DFT results

According to r2SCAN, In5P3S3 in Pmm2 has a hole effective mass m_h* harmonically averaged over directions of 1.345 m_e and a median optical transition energy of 4.945 eV.
At the r2SCAN+rVV10 level, W4S6TeSe in Pm shows a hole effective mass m_h* harmonically averaged over directions of 0.748 m_e.
At the LDA level, Sc4TeSe3Cl4 in Fmm2 (remark: doubtful) shows a hole effective mass m_h* harmonically averaged over directions of 0.457 m_e.
At the r2SCAN level, Cs2HfBr4ClI in I4mm shows a hole effective mass m_h* harmonically averaged over directions of 0.931 m_e, a G_H of 6.05 GPa, a Young's modulus (Voigt–Reuss–Hill average) of 15.28 GPa, an elastic stiffness constant C11 of 19.29 GPa, an elastic stiffness constant C12 of 4.71 GPa and an elastic stiffness constant C13 of 7.94 GPa.
At the r2SCAN level, Sr2MgBi2 in Cmc2_1 shows a hole effective mass m_h* harmonically averaged over directions of 0.221 m_e.
According to rev-vdW-DF2, Cu4MoWSe8 in I-4m2 (remark: doubtful) has a hole effective mass m_h* harmonically averaged over directions of 0.685 m_e.
According to mBJ, In2PSb in I-42d has a hole effective mass m_h* harmonically averaged over directions of 0.149 m_e.
According to LAK, Ba3Sr3BiSb2Cl3 in Cm has a hole effective mass m_h* harmonically averaged over directions of 0.643 m_e.